1. Ir1 Pt1 Sr6 (Amm2): r2SCAN+rVV10 modulus of rigidity 13.0 GPa, elastic modulus (E) 32.9 GPa, Poisson ratio 0.26, D_calc 5.18 g/cm3, bulk modulus under hydrostatic loading 22.0 GPa, elastic anisotropy index Aᵁ 0.45
2. In2TeSe (P-6m2): r2SCAN+rVV10 modulus of rigidity 14.5 GPa, elastic modulus (E) 36.4 GPa, Poisson ratio 0.26, D_calc 5.58 g/cm3, bulk modulus under hydrostatic loading 23.2 GPa, elastic anisotropy index Aᵁ 0.94
3. Ba2Mg3Ga2 (C2/m): r²SCAN modulus of rigidity 13.1 GPa, elastic modulus (E) 34.3 GPa, Poisson ratio 0.31, D_calc 3.83 g/cm3, bulk modulus under hydrostatic loading 29.1 GPa, elastic anisotropy index Aᵁ 6.4
4. Mg1 Mn4 O8 (Pc): r2SCAN+U modulus of rigidity 57.5 GPa, elastic modulus (E) 151 GPa, Poisson ratio 0.31, D_calc 4.31 g/cm3, bulk modulus under hydrostatic loading 134 GPa, elastic anisotropy index Aᵁ 0.60
5. Gd5 Sb3 (P6_3/mcm): r2SCAN+rVV10 modulus of rigidity 35.8 GPa, elastic modulus (E) 91.0 GPa, Poisson ratio 0.27, D_calc 8.45 g/cm3, bulk modulus under hydrostatic loading 65.4 GPa, elastic anisotropy index Aᵁ 0.25
6. Al3 Cu1 Pd1 (P3m1): r²SCAN modulus of rigidity 77.5 GPa, elastic modulus (E) 193 GPa, Poisson ratio 0.25, D_calc 5.45 g/cm3, bulk modulus under hydrostatic loading 128 GPa, elastic anisotropy index Aᵁ 0.17
7. Ag1 Co1 S2 (P6_3/mmc): r²SCAN modulus of rigidity 33.5 GPa, elastic modulus (E) 90.4 GPa, Poisson ratio 0.35, D_calc 5.59 g/cm3, bulk modulus under hydrostatic loading 97.2 GPa, elastic anisotropy index Aᵁ 5.8
8. Ca1 Ga3 Zn1 (I-4m2): r²SCAN modulus of rigidity 45.1 GPa, elastic modulus (E) 110 GPa, Poisson ratio 0.22, D_calc 5.49 g/cm3, bulk modulus under hydrostatic loading 65.1 GPa, elastic anisotropy index Aᵁ 0.12
9. O9 V5 (P1): r2SCAN+U modulus of rigidity 98.0 GPa, elastic modulus (E) 253 GPa, Poisson ratio 0.29, D_calc 4.66 g/cm3, bulk modulus under hydrostatic loading 201 GPa, elastic anisotropy index Aᵁ 0.30
10. F7 K1 Ti2 (P2/m): r2SCAN+U modulus of rigidity 38.9 GPa, elastic modulus (E) 101 GPa, Poisson ratio 0.30, D_calc 3.34 g/cm3, bulk modulus under hydrostatic loading 81.5 GPa, elastic anisotropy index Aᵁ 2.0
11. Sc4As3S (Cmmm): r²SCAN modulus of rigidity 65.7 GPa, elastic modulus (E) 160 GPa, Poisson ratio 0.22, D_calc 4.57 g/cm3, bulk modulus under hydrostatic loading 94.6 GPa, elastic anisotropy index Aᵁ 0.32
12. Ir1 Ta2 Ti2 (I4/mmm): r²SCAN modulus of rigidity 53.7 GPa, elastic modulus (E) 147 GPa, Poisson ratio 0.37, D_calc 13.2 g/cm3, bulk modulus under hydrostatic loading 193 GPa, elastic anisotropy index Aᵁ 3.5